Calculated properties

Q: What does PBEsol (partly with r²SCAN force constants) + T-matrix and Boltzmann transport give for a C dopant on an O site (C_O) in MgO (1×10^20 uncharged defects per cm³, each with 2 unpaired electrons) (remark: the same calculation in r2SCAN missed its lab check; leaves out scattering by the defect's spin or reorientation; the change in the bonds probably reaches beyond the atoms calculated)?
A: The lattice thermal conductivity at room temperature with defect scattering from the mass difference only is 54.0 W m⁻¹ K⁻¹ and the κ_lat at room temperature with the defect modeled as a pure force-constant perturbation is 44.2 W m⁻¹ K⁻¹.

Task: estimate the PBEsol (partly with r²SCAN force constants) + T-matrix and Boltzmann transport result for Ti on Sn's site in rutile SnO2 (space group P42/mnm) (neutral, 1e20 defects/cm³, averaged over directions) (remark: the same calculation in r2SCAN missed its lab check).
Answer: lattice thermal conductivity at room temperature with defect scattering from the mass difference only 34.5 W m⁻¹ K⁻¹ and κ_lat at room temperature with the defect modeled as a pure force-constant perturbation 34.2 W m⁻¹ K⁻¹

Task: estimate the r²SCAN + T-matrix and Boltzmann transport result for interstitial O in zinc-blende GaP (space group F-43m) (neutral) (remark: this method missed its lab check; rough, as an atom is too loosely held to be harmonic).
Answer: lattice contribution to the thermal conductivity at room temperature with 1 × 10¹⁷ defects per cm³ 104 W m⁻¹ K⁻¹, lattice component of the thermal conductivity at room temperature with 1 × 10¹⁸ defects per cm³ 102 W m⁻¹ K⁻¹, κ_L at room temperature with 1 × 10¹⁹ defects/cm³ 91.3 W m⁻¹ K⁻¹, 300 K lattice thermal conductivity at a defect density of 1E20 cm-3 54.4 W m⁻¹ K⁻¹ and k_L (300 K, defect conc. 1e21 cm⁻³) 22.2 W m⁻¹ K⁻¹

Task: estimate the r²SCAN + T-matrix and Boltzmann transport result for Mg on Be's site in wurtzite BeO (space group P63mc) (charge -2, no free-carrier scattering, averaged over directions) (remark: this method missed its lab check on dopants that give free carriers; the defect's scattering is probably a little low).
Answer: lattice contribution to the thermal conductivity at room temperature with 1 × 10¹⁷ defects per cm³ 352 W m⁻¹ K⁻¹, lattice component of the thermal conductivity at room temperature with 1 × 10¹⁸ defects per cm³ 338 W m⁻¹ K⁻¹, κ_L at room temperature with 1 × 10¹⁹ defects/cm³ 253 W m⁻¹ K⁻¹, 300 K lattice thermal conductivity at a defect density of 1E20 cm-3 86.8 W m⁻¹ K⁻¹ and k_L (300 K, defect conc. 1e21 cm⁻³) 18.5 W m⁻¹ K⁻¹